Crystal  Space group  System  Method  Remark  Result
quartz (SiO$_{2}$)  P3$_{2}$21  pair made of a Li interstitial and substitutional C on the O site (Li$_\text{i}$–C$_\text{O}$), C1-symmetric defect with net charge -1  RPBE at r2SCAN's lattice  -  mean distance from C to 3 Si neighbours (for the defect's C) 1.766 Å
a-Si$_{3}$N$_{4}$ with an areal density of 4.3 per nm² for NH$_{2}$ and 4.3 per nm² for NH  -  tricarbonyl(trimethylenemethane)ruthenium adsorbed on a full inhibitor layer of pivalic acid (bound by tBuCOOH + NH2* → C5H9O2* + NH3; 3.4 per nm²), less one molecule per cell,, supercell area of 1.16 nm²  ωB97M-V//r2SCAN+rVV10  not checked against measurements; one patch of a glass that a learned potential made; the slab has a lower form  molecular adsorption energy (negative if bound) -0.82 eV
amorphous phase of InGaZnO$_{4}$ (270 K/ps quench)  -  O atom (bonded to 1 In, 1 Ga and 1 Zn; 2.75 Å from the defect) at interstitial H (charge -1; as H on metal; nearest metals Ga at 1.6 Å, Ga at 2.2 Å, In at 2.2 Å, Ga at 2.8 Å and Zn at 3.0 Å)  LAK on r2SCAN geometries  such values missed their lab check; a learned potential made the glass; usually not the lowest form at this charge; the sign means little, as η is near 1  quadrupole coupling C_Q of ¹⁷O 4.52 MHz
SiCl3N(CH3)2 adsorbed on Sc/Si-terminated ScSi(010) (axes c < a < b)  -  -  rev-vdW-DF2  some starts fell apart, so it may be short-lived  zero-point energy change on adsorption -0.02 eV; net Bader charge on the adsorbate -0.35 e; work function change on adsorption (one adsorbate per 1.16 nm²) -0.14 eV; highest harmonic wavenumber of the adsorbate 2987 cm-1